* CoNbP₂ (P6₃/mmc, hexagonal), element: Co, at: M: PET-OMAD, harmonic (on a structure that the potential relaxed and DFT didn't) root-mean-square displacement of Co along one axis at 298 K by a learned potential 0.067 Å